Simulation summary

| Formula | Symmetry | Case | Method | Remark | Result |
|---|---|---|---|---|---|
| InGaZnO4 (amorphous) | - | O atom (neighbours Ga at 1.87 Å (which has 4 O), Ga at 1.96 Å (5 O), Ga at 2.02 Å (6 O), In at 2.21 Å (6 O)), non-defective cell, melt-quench realization 4 | HSE06 ΔSCF on r2SCAN geometries | not checked against measurements; a learned potential made the glass | core-level O 1s binding-energy shift (relative to its element's mean in the defect-free film) -0.13 eV |
| Nb in place of Ti at the head-to-tail 90° domain wall on (101) in tetragonal PbTiO3 | - | charge +1, defect at (0.5, 0.5, 0.5) of the non-polar parent's cell, one defect per 89 Å² of wall | r2SCAN+rVV10 | not checked against measurements; a lower bound | barrier for the same area of wall without the defect 0.043 eV |
| a-SiO2 with 4.1 OH/nm² | - | etch step (*O)2SiF2 + HCl(g) + H2O(g) → (*O)SiClF2 + *OH + H2O(g) (HCl breaking the Si-O back bond, with H2O as the proton's relay; once the site has reacted with 1 HF), initial bond lengths at one Si site: Si–F 1.57 and 1.58 Å, Si–O 1.59 and 1.61 Å, cell area 1.45 nm² | ωB97M-V//r2SCAN+rVV10 with a CCSD(T) cluster correction | r2SCAN+rVV10 missed its lab check on barriers; one patch of a glass that a learned potential made; one site of one small amorphous model; the surface is metastable, as it has a lower form | activation barrier (from the adsorbed state) 1.02 eV; transition-state energy (relative to the separated reactants) 0.05 eV; reverse barrier (from the adsorbed products) 0.43 eV; overall barrier (largest rise from any state to a later one, desorption included) 1.06 eV |
| RuSc2Si2 | C2/m | relaxed using the r2SCAN functional, b the shortest axis and a the longest | r2SCAN + spin-orbit coupling + Boltzmann transport with a constant mean free path | not checked against measurements | transverse orbital magnetoresistance Δρ/ρ (averaged over three axes, with field times mean free path at 100 T nm) 1.5 %; transverse orbital magnetoresistance Δρ/ρ (averaged over three axes, with field times mean free path at 1000 T nm) 52 %; longitudinal orbital magnetoresistance Δρ/ρ (averaged over three axes, with field times mean free path at 100 T nm) 0.77 %; longitudinal orbital magnetoresistance Δρ/ρ (averaged over three axes, with field times mean free path at 1000 T nm) 20 % |
| 2nd TS for Y-O cleavage with HF2⁻(aq) as the etching species and the Y(OH)F(H2O)-OY(OH)2(H2O) cluster standing in for Y2O3 | - | 3 further explicit waters, etchant at 1 mol/L, a path on which the metal first binds the new group; at this point: Y-F forms | B3LYP-D4/C-PCM | - | Y-O distance (bond to the leaving group) 2.296 Å; magnitude of the imaginary frequency 94 cm-1; Y-F distance (forming bond) 3.277 Å; angle between the forming bond and the bond to the leaving group 86 degrees |
| reaction Ni(Me-amd)* → Ni* + Me-amd* on Ni/Si-terminated NiSi(111) | - | Me-amd: N,N'-dimethylacetamidinate | harmonic transition-state theory on RPBE//rev-vdW-DF2 | - | log10 of the forward rate constant in s⁻¹ (200 °C) 4.7; log10 of the forward rate constant in s⁻¹ (300 °C) 6.0; log10 of the forward rate constant in s⁻¹ (400 °C) 6.9; log10 of the backward rate constant in s⁻¹ (300 °C, per site at unit coverages) 8.1 |
| wurtzite BeO | P63mc | interstitial Ni | G0W0@r2SCAN + r2SCAN relaxation energies | a lower state may be missing; less sure for a partly filled d or f shell; a charge may not be stable; the host's gap may be too narrow; not converged with the cell's size; not checked against measurements | transition level above valence band (-1/-2) 9.21 eV |
| tantalum heminitride | P-31m | interstitial F, P_HF = P_H2 = 1 bar, solid solution only, compounds not considered | PBEsol on rescaled r2SCAN geometries | not checked against measurements | log10 of the solubility in F atoms per host atom (100 °C) -41.6; log10 of the solubility in F atoms per host atom (400 °C) -25.4; log10 of the solubility in F atoms per host atom (800 °C) -17.8 |
| Al0.83Sc0.17N, layered hexagonal, buckling suppressed by constraint, In dopant on 4.17% of cation sites | - | relaxed lattice parameters and positions (zero stress), one Al38Sc8In2N48 SQS, no configurational averaging | HSE06 on r2SCAN+rVV10 geometries | this method missed its lab check | calculated band gap (counting any defect levels) 3.52 eV |
| Au2Y3 | P4/mbm | geometry optimized at the r²SCAN level | HSE06 hybrid DFT | - | mean Fermi velocity 2.44 ×10⁵ m/s |
| Ir | Fm-3m | free-standing 0.77 nm thick (100) film, 4 atomic layers, with 6.7 N atoms/nm² adsorbed in an ordered layer on the top face, 300 K, current along [001] | PBEsol on rescaled r2SCAN geometries | not checked against measurements | ballistic conductance per width (Fermi level shifted by -0.2 eV) 14.7 G₀/nm; ballistic conductance per width (Fermi level shifted by -0.1 eV) 15.0 G₀/nm; ballistic conductance per width (Fermi level shifted by +0.1 eV) 13.5 G₀/nm; ballistic conductance per width (Fermi level shifted by +0.2 eV) 14.8 G₀/nm |
| thermal ALD of Ru on Ru(0001) from Ru(dmbd)(CO)3, then NH3, then H2 | - | doses: 10 Pa for 2 s then 100 Pa for 10 s then 100 Pa for 10 s, with 5 s purges, dmbd: 2,3-dimethylbutadiene | a mean-field microkinetic model on rev-vdW-DF2 (worse than guessing on published processes) | this model missed its lab check; the model has no sink for the precursor's carbon, so any that stays limits growth; no growth of Ru, with solid C favoured; that may be false, as this functional puts deposition too far uphill; not yet steady | net Ru growth per cycle (100 °C) 0.00 atoms/nm² |
| bilayer of MoSSe (S-Mo-Se from the bottom) midway between AbA BaB and AbA CbC stacking | - | bottom-up stacking notation, uppercase anions | DFT-LDA | not checked against measurements | energy relative to AbA BaB stacking 29.67 meV per unit cell; interlayer spacing between the facing atomic planes 3.149 Å; electrostatic potential step (vacuum above minus below) 1319.2 mV |
| w-aluminium nitride | - | Ge replacing N, total magnetization (μB): 2 for q = +3, 3 for q = +2 | DD-r2SCAN + one-dimensional multiphonon theory with HSE06 coupling | one charge is never the lowest (negative U); one vibration describes it poorly; from an extrapolated curve; the repulsion is overstated; such values missed their lab check badly, and real capture can be far faster | direct multiphonon capture cross-section at 300 K (hole capture at charge +2) 8.5e-20 cm² |
| Au | Fm-3m | Sb on Au's site | DFT (PBEsol) | this method missed its lab check | change in formation energy at a hydrostatic volume change of -1.5% 118 meV; change in formation energy at a hydrostatic volume change of +1.5% -115 meV; change in formation energy at -2% biaxial strain in the (111) plane 56 meV; change in formation energy at +2% biaxial strain in the (111) plane -129 meV; change in formation energy at -1% strain under uniaxial stress along [100] 3 meV; change in formation energy at +1% strain under uniaxial stress along [100] -9 meV |
| Si0.5Ge0.5(100), with OH on each dimer's Si and H on its Ge, on alternate sides of the row | - | surface Ge atom (bonded to H and 2 Ge, and to C of the adsorbate; 1.4 Å below the adsorbate-free surface's top heavy atom) beside reacted acetic acid (inserted into a surface Ge-Si bond), coverage 0.82 per nm² | PBEsol ΔSCF on r2SCAN+rVV10 geometries | one random arrangement of the alloy; a 3p hole stands in for the 3d one; other products may be lower | core-level Ge 3d5/2 binding energy (from the vacuum level of the adsorbate-free surface, calibrated to one measured line) 33.87 eV; core-level Ge 3d5/2 binding-energy shift (relative to the substrate's own line) 0.50 eV |